DFT results

CsCu5S3 (space group Pmma) by DFT (r2SCAN) → ρ 5.39 g/cm^3, decomposition energy ΔE_d (compound minus competing phases) 11 meV/atom, cohesion energy 3.70 eV/atom
O5SiW (space group No. 9) by G0W0 with spin-orbit coupling → computed E_gap 5.23 eV
SrZrSe3 (space group Pnma) by r2SCAN+rVV10 → formation energy from the elements -1.90 eV/atom
OSc4Sn (space group No. 15) by DFT (r2SCAN) → rigidity modulus 42 GPa, elastic modulus (E) 108 GPa